DFT results

compound  space group  system  theory  remark  result
half-Heusler LaPdBi  -  neutral Va_La defect  r2SCAN+rVV10  -  change of the net moment by a vacancy 0.00 μB
KBaTa2O6  Fm-3m  -  r2SCAN+rVV10  -  volume 13.1 Å³/atom
Ba7Sr8NiO16  C2/m  (111) surface  r2SCAN meta-GGA  -  surface energy 0.44 J/m2
CuMg3O4  Pm-3m, #221  -  r2SCAN meta-GGA  -  calculated band gap 0.00 eV
Sr2BiV3O11  P-1  (001) surface  the study of adsorption in HSE06 (starting from r2SCAN's structures)  -  adsorption energy of H by HSE06 -0.24 eV
Hf2Zr2O  P4/mmm  -  r2SCAN meta-GGA  -  bulk modulus 138 GPa
Gd2PdAl6Si4  R-3m  -  r2SCAN meta-GGA  -  spin polarisation of the current, negative for the minority spin 7 %; lowest plasma frequency of any direction 1.77 eV; highest plasma frequency of any direction 4.43 eV; resistivity times mean free path 24.6 10⁻¹⁶ Ω m²; resistivity times mean free path, along the best axis 18.0 10⁻¹⁶ Ω m²; resistivity times mean free path, along the worst axis 93.5 10⁻¹⁶ Ω m²
ordered Hf0.5Ti2.5C2  C2/m, #12  (101) facet  r2SCAN meta-GGA  -  work function 4.50 eV
BiNi2SbO6  P-1, #2  -  r2SCAN+U+rVV10  -  largest atomic moment 1.68 μB; magnetisation 0.00 T; lead of parallel spins over the best other order -36 meV per magnetic atom
Er2Mo3Si4  P21/c, #14  -  r2SCAN meta-GGA  4f levels left out  calculated band gap 0.00 eV
ZrSi2-type LuGe2  -  (111) facet  RPBE  -  adsorption energy of H by RPBE 0.18 eV
Zr3Al  Pm-3m, #221  (111) facet, slab: large  the study of adsorption in BEEF-vdW (on RPBE's structures)  -  spread of the adsorption energy of H over BEEF-vdW's ensemble 0.08 eV
1T-NiTe2  P-3m1  (0001) surface, no spin  vdW-DF-cx  -  surface energy 0.40 J/m2
Hf2Ag  I4/mcm  (211) surface  r2SCAN+rVV10  -  work function 4.18 eV
CdZr3N4  I4/mmm  -  r2SCAN meta-GGA  -  formation energy -1.36 eV/atom
niobium trisulfide-HP  -  (10-1) facet  r2SCAN+D4  -  work function 5.06 eV
ZrTi2O  Cc, #9  neutral Va_O defect  r2SCAN meta-GGA  -  change of the net moment by a vacancy 0.00 μB
Ca2SnGe2  P4/mbm, #127  face: (1 1 0), rich: Ca  r2SCAN meta-GGA  -  surface energy of the lowest termination of (110) where Ca is richest 0.53 J/m²
La5Ge4  Pnma, #62  -  r2SCAN meta-GGA  the magnetic order is undecided  net magnetic moment 0.10 μB/atom
Ta7Mo5  P4/mmm, #123  -  r2SCAN meta-GGA  -  calculated band gap 0.00 eV
NpAl3  Pm-3m, #221  -  r2SCAN meta-GGA  -  root-mean-square Fermi velocity 4.49 10⁵ m/s; plasma frequency along a 3.63 eV; plasma frequency along b 3.63 eV; plasma frequency along c 3.63 eV
Ba4O3  R-3m, #166  (0001) facet  r2SCAN meta-GGA  -  surface energy 0.48 J/m2
perovskite SrBiO3  -  (11-3) facet  r2SCAN meta-GGA  -  surface energy 0.71 J/m2
Cd4BeS5  I-4  neutral Cd vacancy  r2SCAN+rVV10  -  change of the net moment by a vacancy 0.00 μB